First-principles data

Ba3CrO5 [I4/mcm]; r2SCAN linear response, Monte Carlo; Néel temperature from linear-response theory: 7.0 K